Calculated properties

AlFe$_2$Pd$_8$ (#12) was studied in PBEsol, where its lowest optical phonon at the zone centre (negative if imaginary) equals 77.05 cm⁻¹.
Within rVV10, BSe (Fmm2) is found to have a hole mass (harmonic mean over directions) of 0.623 m_e.